Simulation summary

- Sc2InS in No. 166: DFT (r2SCAN) formation energy -1.3 eV/atom
- orthorhombic BaSi2 in No. 62: DFT (r2SCAN) formation energy -0.5 eV/atom; vs observed: formation enthalpy = -36.6 kcal/mol (298 K)
- Cr3Mn3Ni16Si7 in No. 160: DFT (r2SCAN) formation energy -0.5 eV/atom
- NiRhAl2 in No. 123: DFT (r2SCAN) formation energy -0.9 eV/atom
- rock-salt ZnSe: DFT (r2SCAN) formation energy -0.5 eV/atom; vs observed: ZnSe (F-43m): formation enthalpy = -163.2 kJ/mol, or -0.8457 eV/atom (298 K)
- alacránite (As8S9) in No. 13: HSE06+D3 formation energy -0.1 eV/atom
- Tc2Fe4Ga2C in No. 123: DFT (r2SCAN) formation energy 0.0 eV/atom
- SrNi2As4 in No. 70: DFT (r2SCAN) formation energy -0.5 eV/atom
- PtIn2 in No. 225: DFT (r2SCAN) formation energy -0.6 eV/atom
- MnHf8Te6 in No. 59: DFT (r2SCAN) formation energy -0.7 eV/atom
- Al2TeSe2 in No. 9: DFT (r2SCAN) formation energy -0.8 eV/atom
- Ni6GaSi in P4/mmm: DFT (r2SCAN) formation energy -0.4 eV/atom
- HfSi in No. 63, spin-paired calculation: DFT (r2SCAN) formation energy -0.9 eV/atom; vs observed: HfSi (Pnma): formation enthalpy = -142 kJ/mol, or -0.737 eV/atom (298 K)
- La2Ni3As4 in No. 115: DFT (r2SCAN) formation energy -1.0 eV/atom
- Al2IrO6 in No. 136: DFT (r2SCAN) formation energy -2.1 eV/atom
- LiLa4NiO8 in No. 65: hybrid DFT (HSE06) formation energy -3.0 eV/atom
- LaCo3GeC in P6/mmm: DFT (r2SCAN) formation energy -0.2 eV/atom
- In2V2O7 in No. 8: hybrid DFT (HSE06) formation energy -2.1 eV/atom
- Fe5Co2 in No. 166: DFT (r2SCAN) formation energy -0.1 eV/atom
- FeNiP in No. 189: DFT (r2SCAN) formation energy -0.4 eV/atom
- Th2SiN2 in No. 139: DFT (r2SCAN) formation energy -1.3 eV/atom
- C2Te2F6 in No. 14: r2SCAN+D4 formation energy -1.3 eV/atom
- ScInTe3 in P3m1: optB86b-vdW formation energy -0.7 eV/atom
- Ca2(O2)Cl2 in No. 12: DFT (r2SCAN) formation energy -2.4 eV/atom
- calcite-type InBO3 in No. 167: DFT (r2SCAN) formation energy -2.3 eV/atom
- P2Se5 in Fdd2: r2SCAN+rVV10 formation energy 0.0 eV/atom
- YAP (YAlO3): hybrid DFT (HSE06) formation energy -3.5 eV/atom; vs observed: formation enthalpy = -1813.4 kJ/mol (perovskite, 298 K)
- SbI3Br2Cl6 in P-1: r2SCAN+rVV10 formation energy -0.5 eV/atom
- Ba2Sc2O5 in No. 55: r2SCANh formation energy -3.4 eV/atom
- Ag2HgSnSe2S2 in No. 5: r2SCAN+rVV10 formation energy -0.3 eV/atom
- chalcopyrite CuBSe2: DFT (PBEsol) formation energy -0.1 eV/atom
- CeNi5 in P6/mmm: DFT (r2SCAN) formation energy -0.3 eV/atom; vs observed: formation enthalpy = -199 kJ/mol, or -0.344 eV/atom (CaCu5 type)